Co9Se8 [Fm-3m]
functional: OFR2
computed band gap: 0.00 eV

Pb₂CdSnS₄ [P4mm], +1% equibiaxial strain in (001)
functional: HSE
computed E_g^dir: 0.443 eV

VCd₃ [Pm3̄m], under uniaxial strain of -1.5% in the [110] direction, other dimensions fixed
functional: MACE-MPA-0 (machine-learned potential)
remark: not the ground state
E_strained − E_unstrained: 1.486 meV/atom
σ (uniaxial, tension positive): -1.654 GPa

Ag₂Zn₃Al₃ [R32]
functional: r²SCAN
mean atomic volume: 15.8 Å3/atom

C22H18O2 [P-1]
functional: DD-r2SCANH
computed band gap: 4.52 eV

SrAg₄Zn [P6̄m2]
functional: r²SCAN
formation enthalpy: -0.18 eV/atom

Fe₄C₃O [R3̄m]
functional: HSE
remark: doubtful: the cell isn't fully relaxed
electronic density of states near the Fermi level (within about 0.2 eV): 0.406 states/eV per atom
electron spin polarization in an energy window around E_F: -29.91 %
largest on-site spin moment: 3.712 μ_B

Cs2NaLi2Br5 [P1], +3% uniaxial strain along [100]
functional: r²SCAN
average electron effective mass: 0.39 mₑ